{"compound": "BaCa2O3", "space_group": "P-3m1", "system": "temperature: 300, mass of: Ca, mass: 87.6", "method": "Boltzmann equation in r2SCAN, with Ca's mass set to 87.6", "share of the lattice thermal conductivity that is tunnelling between modes at 300 K by the Boltzmann equation in r2SCAN, with one element's mass changed [%]": 6.96, "share of the heat-carrying phonons' scattering that is by four-phonon collisions at 300 K by the Boltzmann equation in r2SCAN, with one element's mass changed [%]": 9.3, "free path beyond which half of the heat is carried at 300 K by the Boltzmann equation in r2SCAN, with one element's mass changed [nm]": 17.4, "lattice thermal conductivity along a at 300 K by the Boltzmann equation in r2SCAN, with one element's mass changed [W/(m K)]": 3.85, "lattice thermal conductivity along b at 300 K by the Boltzmann equation in r2SCAN, with one element's mass changed [W/(m K)]": 3.85, "lattice thermal conductivity along c at 300 K by the Boltzmann equation in r2SCAN, with one element's mass changed [W/(m K)]": 4.30}
{"compound": "YBiO3", "space_group": "R3c", "system": "temperature: 300, mass of: Y, mass: 45.0", "method": "Boltzmann equation in r2SCAN, with Y's mass set to 45", "share of the lattice thermal conductivity that is tunnelling between modes at 300 K by the Boltzmann equation in r2SCAN, with one element's mass changed [%]": 12.80, "share of the heat-carrying phonons' scattering that is by four-phonon collisions at 300 K by the Boltzmann equation in r2SCAN, with one element's mass changed [%]": 14.0, "free path beyond which half of the heat is carried at 300 K by the Boltzmann equation in r2SCAN, with one element's mass changed [nm]": 36.1, "lattice thermal conductivity along a at 300 K by the Boltzmann equation in r2SCAN, with one element's mass changed [W/(m K)]": 3.33, "lattice thermal conductivity along b at 300 K by the Boltzmann equation in r2SCAN, with one element's mass changed [W/(m K)]": 3.33, "lattice thermal conductivity along c at 300 K by the Boltzmann equation in r2SCAN, with one element's mass changed [W/(m K)]": 3.47}
{"compound": "KNdTe2", "space_group": "R-3m", "system": "temperature: 300, mass of: K, mass: 132.9", "method": "Boltzmann equation in r2SCAN+rVV10, with K's mass set to 132.9", "share of the lattice thermal conductivity that is tunnelling between modes at 300 K by the Boltzmann equation in r2SCAN, with one element's mass changed [%]": 2.97, "share of the heat-carrying phonons' scattering that is by four-phonon collisions at 300 K by the Boltzmann equation in r2SCAN, with one element's mass changed [%]": 11.3, "free path beyond which half of the heat is carried at 300 K by the Boltzmann equation in r2SCAN, with one element's mass changed [nm]": 15.1, "lattice thermal conductivity along a at 300 K by the Boltzmann equation in r2SCAN, with one element's mass changed [W/(m K)]": 2.53, "lattice thermal conductivity along b at 300 K by the Boltzmann equation in r2SCAN, with one element's mass changed [W/(m K)]": 2.53, "lattice thermal conductivity along c at 300 K by the Boltzmann equation in r2SCAN, with one element's mass changed [W/(m K)]": 1.71}
{"compound": "BeHg2Te3", "space_group": "Cmc21", "system": "temperature: 300, mass of: Hg, mass: 65.4", "method": "Boltzmann equation in r2SCAN, with Hg's mass set to 65.4", "share of the lattice thermal conductivity that is tunnelling between modes at 300 K by the Boltzmann equation in r2SCAN, with one element's mass changed [%]": 7.39, "share of the heat-carrying phonons' scattering that is by four-phonon collisions at 300 K by the Boltzmann equation in r2SCAN, with one element's mass changed [%]": 29.8, "free path beyond which half of the heat is carried at 300 K by the Boltzmann equation in r2SCAN, with one element's mass changed [nm]": 61.5, "lattice thermal conductivity along a at 300 K by the Boltzmann equation in r2SCAN, with one element's mass changed [W/(m K)]": 1.32, "lattice thermal conductivity along b at 300 K by the Boltzmann equation in r2SCAN, with one element's mass changed [W/(m K)]": 1.45, "lattice thermal conductivity along c at 300 K by the Boltzmann equation in r2SCAN, with one element's mass changed [W/(m K)]": 1.60}
{"compound": "ilmenite sodium metaniobate", "system": "temperature: 300, mass of: Na, mass: 6.9", "method": "Boltzmann equation in r2SCAN, with Na's mass set to 6.9", "share of the lattice thermal conductivity that is tunnelling between modes at 300 K by the Boltzmann equation in r2SCAN, with one element's mass changed [%]": 5.99, "share of the heat-carrying phonons' scattering that is by four-phonon collisions at 300 K by the Boltzmann equation in r2SCAN, with one element's mass changed [%]": 6.0, "free path beyond which half of the heat is carried at 300 K by the Boltzmann equation in r2SCAN, with one element's mass changed [nm]": 26.9, "lattice thermal conductivity along a at 300 K by the Boltzmann equation in r2SCAN, with one element's mass changed [W/(m K)]": 7.45, "lattice thermal conductivity along b at 300 K by the Boltzmann equation in r2SCAN, with one element's mass changed [W/(m K)]": 7.45, "lattice thermal conductivity along c at 300 K by the Boltzmann equation in r2SCAN, with one element's mass changed [W/(m K)]": 3.25}
{"compound": "chalcopyrite As2BeSi", "system": "temperature: 300, mass of: As, mass: 31.0", "method": "Boltzmann equation in r2SCAN+rVV10, with As's mass set to 31", "share of the lattice thermal conductivity that is tunnelling between modes at 300 K by the Boltzmann equation in r2SCAN, with one element's mass changed [%]": 0.32, "share of the heat-carrying phonons' scattering that is by four-phonon collisions at 300 K by the Boltzmann equation in r2SCAN, with one element's mass changed [%]": 6.4, "free path beyond which half of the heat is carried at 300 K by the Boltzmann equation in r2SCAN, with one element's mass changed [nm]": 861.2, "lattice thermal conductivity along a at 300 K by the Boltzmann equation in r2SCAN, with one element's mass changed [W/(m K)]": 109.81, "lattice thermal conductivity along b at 300 K by the Boltzmann equation in r2SCAN, with one element's mass changed [W/(m K)]": 109.81, "lattice thermal conductivity along c at 300 K by the Boltzmann equation in r2SCAN, with one element's mass changed [W/(m K)]": 108.97}
{"compound": "Ca2HfO4", "space_group": "Pbam", "system": "temperature: 300, mass of: Hf, mass: 134.9", "method": "Boltzmann equation in r2SCAN, with Hf's mass set to 134.9", "share of the lattice thermal conductivity that is tunnelling between modes at 300 K by the Boltzmann equation in r2SCAN, with one element's mass changed [%]": 4.24, "share of the heat-carrying phonons' scattering that is by four-phonon collisions at 300 K by the Boltzmann equation in r2SCAN, with one element's mass changed [%]": 5.6, "free path beyond which half of the heat is carried at 300 K by the Boltzmann equation in r2SCAN, with one element's mass changed [nm]": 25.5, "lattice thermal conductivity along a at 300 K by the Boltzmann equation in r2SCAN, with one element's mass changed [W/(m K)]": 6.92, "lattice thermal conductivity along b at 300 K by the Boltzmann equation in r2SCAN, with one element's mass changed [W/(m K)]": 6.50, "lattice thermal conductivity along c at 300 K by the Boltzmann equation in r2SCAN, with one element's mass changed [W/(m K)]": 14.71}
{"compound": "AsGaSZn", "space_group": "R3m", "system": "temperature: 300, mass of: Ga, mass: 27.0", "method": "Boltzmann equation in r2SCAN, with Ga's mass set to 27", "share of the lattice thermal conductivity that is tunnelling between modes at 300 K by the Boltzmann equation in r2SCAN, with one element's mass changed [%]": 0.48, "share of the heat-carrying phonons' scattering that is by four-phonon collisions at 300 K by the Boltzmann equation in r2SCAN, with one element's mass changed [%]": 10.9, "free path beyond which half of the heat is carried at 300 K by the Boltzmann equation in r2SCAN, with one element's mass changed [nm]": 223.5, "lattice thermal conductivity along a at 300 K by the Boltzmann equation in r2SCAN, with one element's mass changed [W/(m K)]": 20.59, "lattice thermal conductivity along b at 300 K by the Boltzmann equation in r2SCAN, with one element's mass changed [W/(m K)]": 20.59, "lattice thermal conductivity along c at 300 K by the Boltzmann equation in r2SCAN, with one element's mass changed [W/(m K)]": 19.54}
{"compound": "Nb8O14Sr", "space_group": "Pbam", "system": "temperature: 300, mass of: Sr, mass: 30.0", "method": "Boltzmann equation in r2SCAN, with Sr's mass set to 30", "share of the lattice thermal conductivity that is tunnelling between modes at 300 K by the Boltzmann equation in r2SCAN, with one element's mass changed [%]": 11.68, "share of the heat-carrying phonons' scattering that is by four-phonon collisions at 300 K by the Boltzmann equation in r2SCAN, with one element's mass changed [%]": 8.2, "free path beyond which half of the heat is carried at 300 K by the Boltzmann equation in r2SCAN, with one element's mass changed [nm]": 36.8, "lattice thermal conductivity along a at 300 K by the Boltzmann equation in r2SCAN, with one element's mass changed [W/(m K)]": 3.50, "lattice thermal conductivity along b at 300 K by the Boltzmann equation in r2SCAN, with one element's mass changed [W/(m K)]": 4.34, "lattice thermal conductivity along c at 300 K by the Boltzmann equation in r2SCAN, with one element's mass changed [W/(m K)]": 6.26}
{"compound": "CsHgSe3Y", "space_group": "Cmcm", "system": "temperature: 300, mass of: Cs, mass: 39.0", "method": "Boltzmann equation in r2SCAN, with Cs's mass set to 39", "share of the lattice thermal conductivity that is tunnelling between modes at 300 K by the Boltzmann equation in r2SCAN, with one element's mass changed [%]": 12.87, "share of the heat-carrying phonons' scattering that is by four-phonon collisions at 300 K by the Boltzmann equation in r2SCAN, with one element's mass changed [%]": 15.6, "free path beyond which half of the heat is carried at 300 K by the Boltzmann equation in r2SCAN, with one element's mass changed [nm]": 11.9, "lattice thermal conductivity along a at 300 K by the Boltzmann equation in r2SCAN, with one element's mass changed [W/(m K)]": 1.40, "lattice thermal conductivity along b at 300 K by the Boltzmann equation in r2SCAN, with one element's mass changed [W/(m K)]": 0.42, "lattice thermal conductivity along c at 300 K by the Boltzmann equation in r2SCAN, with one element's mass changed [W/(m K)]": 0.96}
{"compound": "Be5Se2Te3", "space_group": "C2", "system": "temperature: 300, mass of: Se, mass: 127.6", "method": "Boltzmann equation in r2SCAN+rVV10, with Se's mass set to 127.6", "share of the lattice thermal conductivity that is tunnelling between modes at 300 K by the Boltzmann equation in r2SCAN, with one element's mass changed [%]": 0.47, "share of the heat-carrying phonons' scattering that is by four-phonon collisions at 300 K by the Boltzmann equation in r2SCAN, with one element's mass changed [%]": 6.5, "free path beyond which half of the heat is carried at 300 K by the Boltzmann equation in r2SCAN, with one element's mass changed [nm]": 116.4, "lattice thermal conductivity along a at 300 K by the Boltzmann equation in r2SCAN, with one element's mass changed [W/(m K)]": 54.49, "lattice thermal conductivity along b at 300 K by the Boltzmann equation in r2SCAN, with one element's mass changed [W/(m K)]": 53.86, "lattice thermal conductivity along c at 300 K by the Boltzmann equation in r2SCAN, with one element's mass changed [W/(m K)]": 54.47}
{"compound": "Hf2ZrN4", "space_group": "Cmcm", "system": "temperature: 300, mass of: N, mass: 100.0", "method": "Boltzmann equation in r2SCAN, with N's mass set to 100", "share of the lattice thermal conductivity that is tunnelling between modes at 300 K by the Boltzmann equation in r2SCAN, with one element's mass changed [%]": 7.13, "share of the heat-carrying phonons' scattering that is by four-phonon collisions at 300 K by the Boltzmann equation in r2SCAN, with one element's mass changed [%]": 9.9, "free path beyond which half of the heat is carried at 300 K by the Boltzmann equation in r2SCAN, with one element's mass changed [nm]": 10.2, "lattice thermal conductivity along a at 300 K by the Boltzmann equation in r2SCAN, with one element's mass changed [W/(m K)]": 9.66, "lattice thermal conductivity along b at 300 K by the Boltzmann equation in r2SCAN, with one element's mass changed [W/(m K)]": 6.05, "lattice thermal conductivity along c at 300 K by the Boltzmann equation in r2SCAN, with one element's mass changed [W/(m K)]": 4.11}
{"compound": "AgCuGaInTe4", "space_group": "I-4", "system": "temperature: 300, grain: 50, mass of: Cu, mass: 107.9", "method": "Boltzmann equation in r2SCAN, with Cu's mass set to 107.9", "share of the lattice thermal conductivity that is tunnelling between modes at 300 K by the Boltzmann equation in r2SCAN, with one element's mass changed [%]": 2.14, "share of the heat-carrying phonons' scattering that is by four-phonon collisions at 300 K by the Boltzmann equation in r2SCAN, with one element's mass changed [%]": 18.5, "free path beyond which half of the heat is carried at 300 K by the Boltzmann equation in r2SCAN, with one element's mass changed [nm]": 195.2, "lattice thermal conductivity along a at 300 K by the Boltzmann equation in r2SCAN, with one element's mass changed [W/(m K)]": 3.49, "lattice thermal conductivity along b at 300 K by the Boltzmann equation in r2SCAN, with one element's mass changed [W/(m K)]": 3.49, "lattice thermal conductivity along c at 300 K by the Boltzmann equation in r2SCAN, with one element's mass changed [W/(m K)]": 3.21}
{"compound": "LiPN2", "space_group": "I-42d", "system": "temperature: 300, mass of: Li, mass: 63.5", "method": "Boltzmann equation in r2SCAN, with Li's mass set to 63.5", "share of the lattice thermal conductivity that is tunnelling between modes at 300 K by the Boltzmann equation in r2SCAN, with one element's mass changed [%]": 2.11, "share of the heat-carrying phonons' scattering that is by four-phonon collisions at 300 K by the Boltzmann equation in r2SCAN, with one element's mass changed [%]": 6.2, "free path beyond which half of the heat is carried at 300 K by the Boltzmann equation in r2SCAN, with one element's mass changed [nm]": 92.8, "lattice thermal conductivity along a at 300 K by the Boltzmann equation in r2SCAN, with one element's mass changed [W/(m K)]": 15.95, "lattice thermal conductivity along b at 300 K by the Boltzmann equation in r2SCAN, with one element's mass changed [W/(m K)]": 15.95, "lattice thermal conductivity along c at 300 K by the Boltzmann equation in r2SCAN, with one element's mass changed [W/(m K)]": 15.51}
{"compound": "GeS4Zn2", "space_group": "I-42m", "system": "temperature: 300, mass of: Zn, mass: 260.0", "method": "Boltzmann equation in r2SCAN, with Zn's mass set to 260", "share of the lattice thermal conductivity that is tunnelling between modes at 300 K by the Boltzmann equation in r2SCAN, with one element's mass changed [%]": 0.61, "share of the heat-carrying phonons' scattering that is by four-phonon collisions at 300 K by the Boltzmann equation in r2SCAN, with one element's mass changed [%]": 10.8, "free path beyond which half of the heat is carried at 300 K by the Boltzmann equation in r2SCAN, with one element's mass changed [nm]": 299.0, "lattice thermal conductivity along a at 300 K by the Boltzmann equation in r2SCAN, with one element's mass changed [W/(m K)]": 8.06, "lattice thermal conductivity along b at 300 K by the Boltzmann equation in r2SCAN, with one element's mass changed [W/(m K)]": 8.06, "lattice thermal conductivity along c at 300 K by the Boltzmann equation in r2SCAN, with one element's mass changed [W/(m K)]": 10.88}
{"compound": "AlCuGeS4", "space_group": "I-4", "system": "temperature: 300, mass of: Al, mass: 65.4", "method": "Boltzmann equation in r2SCAN, with Al's mass set to 65.4", "share of the lattice thermal conductivity that is tunnelling between modes at 300 K by the Boltzmann equation in r2SCAN, with one element's mass changed [%]": 0.73, "share of the heat-carrying phonons' scattering that is by four-phonon collisions at 300 K by the Boltzmann equation in r2SCAN, with one element's mass changed [%]": 16.2, "free path beyond which half of the heat is carried at 300 K by the Boltzmann equation in r2SCAN, with one element's mass changed [nm]": 144.2, "lattice thermal conductivity along a at 300 K by the Boltzmann equation in r2SCAN, with one element's mass changed [W/(m K)]": 10.01, "lattice thermal conductivity along b at 300 K by the Boltzmann equation in r2SCAN, with one element's mass changed [W/(m K)]": 10.01, "lattice thermal conductivity along c at 300 K by the Boltzmann equation in r2SCAN, with one element's mass changed [W/(m K)]": 14.37}